| Formula | Case | Method | Remark | Result |
|---|---|---|---|---|
| amorphous In-Ga-Zn oxide (In:Ga:Zn = 5:1:3) | O atom (bonded to 1 In, 1 Ga and 2 Zn at 1.85 to 2.47 Å), defect-free, quenched sample 2 | DFT (r2SCAN) | such values missed their lab check; a learned potential made the glass | C_Q(¹⁷O) -4.43 MHz; electric field gradient asymmetry parameter 0.66 |
| ion-pair production in the gas phase (e + SiH(NH2)2 → Si(NH2)2⁺ + H⁻ + e) | - | r2SCAN-D4//ωB97X-D3(BJ) | not checked against measurements | E_th (thermochemical, 0 K) 9.20 eV |